First-principles data

crystal, space group, case, theory, remark, surface energy [J/m2]
(102)-oriented tetragonal AgCu₇P₈N₁₆ surface, "I4̄, no. 82", -, r²SCAN, may be polar, 1.56
cubic Ni₅S₈ (nickel sulfide), "F4̄3m, no. 216", "(311) surface, no spin", r²SCAN+rVV10, -, 0.77